Relaxed structures from a DFT study of these cases:
- Mn in place of one Mo atom in the top plane of the Mo(111) surface
- Mn in place of one Mo atom 0.7 Å below the Mo(111) surface
- Mn in place of one Mo atom 2.5 Å below the Mo(111) surface
- Mn in place of one Mo atom 5.2 Å below the Mo(111) surface

They can include metastable forms, forms that only their symmetry keeps from distorting, and reference structures, such as a clean host or a free molecule. Many lattices were held, and may come from another functional. Learned potentials proposed many of the starting structures, and made any amorphous part.

A slab (1 Mn and 35 Mo atoms, net moment 2.4 μB), relaxed in rev-vdW-DF2 with the first 9 atoms held:
36
Lattice="7.7127 0 0 -3.8564 6.6794 0 0 0 23.5" pbc="T T F"
Mo 2.571 0 5.5
Mo -1.286 2.227 5.5
Mo 2.571 4.453 5.5
Mo 5.142 0 6.409
Mo 1.286 2.227 6.409
Mo -2.571 4.453 6.409
Mo 0 0 7.318
Mo 3.856 2.227 7.318
Mo 0 4.453 7.318
Mo 2.571 0.001 8.079
Mo 6.426 2.226 8.079
Mo 2.571 4.452 8.079
Mo 5.141 0.001 9.05
Mo 1.287 2.227 9.05
Mo 5.141 4.452 9.05
Mo 0 0 9.959
Mo 3.856 2.226 9.967
Mo 0 4.453 9.959
Mo -1.281 2.226 10.885
Mo 2.569 4.456 10.885
Mo -1.288 6.676 10.885
Mo 1.278 2.226 11.812
Mo -2.567 4.459 11.812
Mo 1.289 6.673 11.812
Mo 0 0 12.704
Mo 3.856 2.227 12.695
Mo 0 4.453 12.704
Mo 2.586 0.026 13.678
Mo 6.398 2.226 13.678
Mo 2.586 4.427 13.677
Mo 1.256 2.227 14.422
Mo -2.556 4.478 14.422
Mo 1.3 6.654 14.422
Mn 3.857 2.226 15.129
Mo 0 0 15.154
Mo 0 4.453 15.155

A slab (1 Mn and 35 Mo atoms, net moment 0.5 μB), relaxed in rev-vdW-DF2 with the first 9 atoms held:
36
Lattice="7.7127 0 0 -3.8564 6.6794 0 0 0 23.5" pbc="T T F"
Mo 2.571 0 5.5
Mo -1.286 2.227 5.5
Mo 2.571 4.453 5.5
Mo 5.142 0 6.409
Mo 1.286 2.227 6.409
Mo -2.571 4.453 6.409
Mo 0 0 7.318
Mo 3.856 2.227 7.318
Mo 0 4.453 7.318
Mo 2.572 0 8.072
Mo 6.427 2.225 8.072
Mo 2.57 4.454 8.072
Mo 5.142 0 9.044
Mo 1.286 2.226 9.049
Mo -2.571 4.453 9.049
Mo 0.009 0 9.952
Mo 3.852 2.234 9.952
Mo -0.004 4.446 9.952
Mo 2.568 0 10.886
Mo -1.284 2.229 10.886
Mo 2.572 4.45 10.886
Mo 5.142 0 11.778
Mo 1.286 2.226 11.821
Mo -2.571 4.453 11.821
Mo 7.694 -0.001 12.679
Mo 3.866 2.21 12.679
Mo 0.01 4.469 12.679
Mo 2.562 0 13.718
Mo -1.281 2.233 13.718
Mo 2.575 4.445 13.719
Mn 5.14 0.001 14.235
Mo 1.285 2.226 14.441
Mo -2.571 4.452 14.441
Mo 3.921 2.113 15.095
Mo 0.065 4.563 15.095
Mo 3.729 6.678 15.095

A slab (1 Mn and 35 Mo atoms, net moment 0.1 μB), relaxed in rev-vdW-DF2 with the first 9 atoms held:
36
Lattice="7.7127 0 0 -3.8564 6.6794 0 0 0 23.5" pbc="T T F"
Mo 2.571 0 5.5
Mo -1.286 2.227 5.5
Mo 2.571 4.453 5.5
Mo 5.142 0 6.409
Mo 1.286 2.227 6.409
Mo -2.571 4.453 6.409
Mo 0 0 7.318
Mo 3.856 2.227 7.318
Mo 0 4.453 7.318
Mo -1.284 2.229 8.075
Mo 2.568 4.453 8.075
Mo -1.284 6.677 8.075
Mo 5.144 0.004 9.05
Mo 1.288 2.222 9.05
Mo 5.137 4.453 9.05
Mo 0 0 9.954
Mo 3.856 2.226 9.954
Mo 0 4.453 9.962
Mo -1.273 2.249 10.89
Mo 2.545 4.453 10.89
Mo -1.273 6.657 10.89
Mo 1.268 2.256 11.801
Mo -2.537 4.453 11.801
Mo 1.268 6.649 11.801
Mo 0 0 12.668
Mo 3.856 2.227 12.667
Mn 0 4.453 12.722
Mo 2.566 0.008 13.667
Mo 6.422 2.218 13.667
Mo 2.58 4.453 13.667
Mo 5.144 0.004 14.382
Mo 1.288 2.223 14.382
Mo 5.137 4.453 14.382
Mo 0 4.453 14.987
Mo 0 0 15.115
Mo 3.856 2.226 15.115

A slab (1 Mn and 35 Mo atoms, net moment 1.3 μB), relaxed in rev-vdW-DF2 with the first 9 atoms held:
36
Lattice="7.7127 0 0 -3.8564 6.6794 0 0 0 23.5" pbc="T T F"
Mo 2.571 0 5.5
Mo -1.286 2.227 5.5
Mo 2.571 4.453 5.5
Mo 5.142 0 6.409
Mo 1.286 2.227 6.409
Mo -2.571 4.453 6.409
Mo 0 0 7.318
Mo 3.856 2.227 7.318
Mo 0 4.453 7.318
Mo 2.578 0.013 8.077
Mo 6.412 2.226 8.077
Mo 2.578 4.44 8.076
Mo 5.135 0.012 9.033
Mo 1.299 2.226 9.033
Mo 5.135 4.441 9.033
Mo 0 0 9.933
Mn 3.856 2.227 9.899
Mo 0 4.453 9.933
Mo 2.577 0.011 10.846
Mo 6.415 2.226 10.846
Mo 2.577 4.442 10.846
Mo 5.132 0.017 11.75
Mo 1.304 2.227 11.75
Mo 5.132 4.437 11.75
Mo 3.856 2.226 12.637
Mo 0 0 12.657
Mo 0 4.453 12.656
Mo -1.282 2.227 13.634
Mo 2.569 4.456 13.634
Mo -1.287 6.677 13.634
Mo 1.284 2.227 14.373
Mo -2.57 4.454 14.373
Mo 1.286 6.679 14.373
Mo 0 0 15.106
Mo 3.856 2.226 15.089
Mo 0 4.453 15.106
